crystal  case  theory  d_max(Rh-C) within the adsorbate [Å]  longest C-C bond length in the adsorbate [Å]
Rh(MeCp)(chd) adsorbed on Rh(211) precovered with 7.9 NH per nm²  1.78 nm² cell, chd: 1,3-cyclohexadiene  rev-vdW-DF2  2.30  1.54